Computed values

| formula | space group | system | theory | remark | result |
|---|---|---|---|---|---|
| tetragonal ZrPd₉Sb₂ | P4/mmm | neutral interstitial oxygen atom, 24-atom cell | DFT-HSE06 | - | density of states within about 0.4 eV of the Fermi level 0.326 states/eV per atom |
| hexagonal Pd₆SnSb₂ | P6̄2m | neutral palladium vacancy (12-fold site), 27-atom cell | r²SCAN+SOC | - | density of states within about 0.4 eV of the Fermi level 0.380 states/eV per atom |
| rhombohedral InAl₃BAs₅(112̄0) surface | R3m | 5.9 Å film | DFT (LDA) | doubtful: it includes the strain energy of another functional's geometry | surface energy 0.64 J/m² |
| tetragonal YCu₄Zn₂ | I4/mmm | neutral antisite yttrium on the copper sublattice, 28-atom cell | DFT-PBEsol | - | density of states within about 0.4 eV of the Fermi level 0.395 states/eV per atom |
| rhombohedral KLiTlSb(112̄0) surface | R3m | 9.4 Å film | rSCAN | - | electron affinity 2.94 eV |
| monoclinic BaCaWO₃F₄ | Cc | - | PET-OMAD-S (machine-learned potential) | doubtful: the cell and its end members may not have kept one structure | energy of mixing from Ba2WO3F4 and Ca2WO3F4 in the Cc structure -15.12 meV/atom |
| Zr2Sn | P63/mmc | - | HISS | doubtful | density of states within about 0.2 eV of the Fermi level 0.212 states/eV per atom |
| InSeS | P21/c | neutral O interstitial, 24-atom cell, from the pure elements | SOGGA11 | doubtful: it includes the strain energy of another functional's geometry | formation energy 0.06 eV |
| LiTl | Pm-3m | (110) surface, 16.9 Å film | mBEEF | - | work function 3.68 eV |
| tetragonal Na₂MgSnSe₄(100) surface | I4̄ | 17.2 Å film | MS1 | - | electron affinity 3.94 eV |
| monoclinic La₆PSb₅ | C2/m | - | DFT-HSE06 | - | density of states within about 0.4 eV of the Fermi level 0.110 states/eV per atom |
| Sr2SnO4 | P42/ncm | Pt substituting for Sn, 1 in 4 | DFT-HSE06 | - | substitution energy 3.54 eV |
| monoclinic In₃Ga₂AsSb₄ | Cm | - | DFT-r2SCAN | - | lattice constant a 23.06 Å; lattice constant b 4.451 Å; lattice constant c 6.309 Å; density 5.571 g/cm³; mean distance to the nearest neighbour 2.642 Å; β of the conventional cell 105.7 ° |
| monoclinic Sr₂AuCu | P2₁/m | strontium-site hafnium (next to 3 Au and 4 Cu), 1 in 16 | DFT-r2SCAN | - | density of states within about 0.4 eV of the Fermi level 0.564 states/eV per atom |
| monoclinic Co₂Pt₅Ni₃ | C2/m | - | DFT-r2SCAN | - | net magnetic moment 0.87 μB per atom |
| monoclinic CaMg₃C₆ | Pm | - | PET-MAD-S 1.6 (machine-learned potential) | - | volume 13.7 Å³ per atom |
| LaHfGe3 | P63/mmc | (11-20) surface, 9.6 Å film | PET-MAD-S 1.6 (machine-learned potential) | - | surface energy 1.30 J/m² |
| cubic Cs₂MoBr₆ | Fm3̄m | neutral cesium vacancy, 36-atom cell, from the pure elements | PET-OMat-S (machine-learned potential) | - | formation energy 3.79 eV |
| hexagonal YZn₃N₃ | P6₃/mmc | - | DFT-HSE06 | - | theoretical widest gap near the Fermi level 1.826 eV; theoretical gap between filled and empty levels 1.826 eV |
| RuRh5Al6 | Immm | Ge substituting for Al (next to 6 Rh and 2 Ru), 1 in 12 | DFT-HSE06 | doubtful | density of states within about 0.4 eV of the Fermi level 0.160 states/eV per atom |
| monoclinic VPdTe₄ | Cm | sheet, 2 layers | optB86b-vdW | - | density of states within about 0.2 eV of the Fermi level 0.706 states/eV per atom; spin polarisation near the Fermi level 37.04 %; largest spin moment on one atom 0.994 μB |
| Mg12RhIn3 | P4/mmm | Pb substituting for In (site 2 of 2), 1 in 6 | DFT-r2SCAN | - | density of states within about 0.4 eV of the Fermi level 0.397 states/eV per atom |
| orthorhombic Nb₃GeC | Cmcm | - | MS-B86bl | - | formation energy -0.63 eV per atom |
| rhombohedral Ga₄AlPSb₄ | R3m | - | PET-OMAD-S (machine-learned potential) | - | elastic constant C44 24.22 GPa; Poisson's ratio (Hill average) 0.279; Vickers hardness (empirical estimate) 4.105 GPa; longitudinal speed of sound in a polycrystal 4.173 km/s; transverse speed of sound in a polycrystal 2.311 km/s; elastic Debye temperature 255.9 K |